First-principles data

H at an O vacancy near the interface of amorphous Al2O3 with ZnO(11-20), 0.5 Å deep in ZnO, measured from interface 1 by TASK (remark: one site in one model; the passivant doesn't stay bonded at the defect; its depth differs with its charge; the same calculation in HSE06 missed its lab check) => energy of the +3/+1 transition level relative to the valence-band edge of ZnO 1.01 eV